Simulation summary

Within r²SCAN+rVV10, a C atom (in C2F2; bonded to C and F, and to Si of the surface) of reacted hexafluorobutadiene (split into C2F3 (on N and Si), C2F2 (on N and Si) and F (on Si)) on bare β-Si3N4(0001) (coverage 0.67 per nm²) (remark: the surface is metastable, as it has a lower form; other products may be lower) is found to have a length of the C–C bond of 1.35 Å, a bond distance R(C–F) of 1.35 Å, a C–Si bond length to the surface of 1.83 Å and a Δz above the uppermost heavy atom of the adsorbate-free surface of 1.1 Å.